DFT results

## amorphous indium-gallium oxide (1:5 In:Ga), Ga atom (bonded to 6 O; to 5 O without the defect; 3.93 Å from the defect) at an O vacancy holding one H (charge +1; as H on metal; the missing O was bonded to 4 Ga; nearest metals Ga at 1.9 Å, Ga at 2.2 Å, Ga at 2.3 Å, Ga at 2.5 Å and Ga at 3.3 Å)
HSE06 on r²SCAN geometries results
remark: such values missed their lab check; a learned potential made the glass
nuclear quadrupole coupling constant C_Q of ⁷¹Ga: 19.1 MHz

## a-In–Ga–Zn–O with cation ratio In:Ga:Zn = 1:4:1, Ga atom (bonded to 5 O at 1.85 to 2.06 Å), defect-free, quenched sample 7
DFT (r2SCAN) results
remark: such values missed their lab check; a learned potential made the glass
nuclear quadrupole coupling constant C_Q of ⁷¹Ga: -15.5 MHz
EFG asymmetry parameter η: 0.49

## glassy Ga2O3, Ga atom (bonded to 4 O; 3.18 Å from the defect) at interstitial H (charge +1; as a hydroxyl; nearest metals Ga at 2.3 Å, Ga at 2.4 Å, Ga at 2.4 Å, Ga at 2.5 Å and Ga at 2.9 Å)
LAK on r²SCAN geometries results
remark: such values missed their lab check; a learned potential made the glass
nuclear quadrupole coupling constant C_Q of ⁷¹Ga: 25.0 MHz

## amorphous Ga-Zn oxide (Ga:Zn = 5:1), Ga atom (bonded to 4 O at 1.78 to 1.91 Å), defect-free, quenched sample 4
HSE06 on r²SCAN geometries results
remark: such values missed their lab check; a learned potential made the glass
nuclear quadrupole coupling constant C_Q of ⁷¹Ga: -23.5 MHz

## amorphous gallium-zinc oxide (2:1 Ga:Zn), Ga atom (bonded to 4 O; 3.62 Å from the defect) at an O vacancy holding two H (charge +2; as one H on metal and a hydroxyl; the missing O was bonded to 2 Ga and 2 Zn; nearest metals Ga at 1.7 Å, Ga at 2.3 Å, Zn at 2.4 Å, Zn at 2.5 Å and Ga at 3.5 Å)
HSE06 on r²SCAN geometries results
remark: such values missed their lab check; a learned potential made the glass
nuclear quadrupole coupling constant C_Q of ⁷¹Ga: -14.8 MHz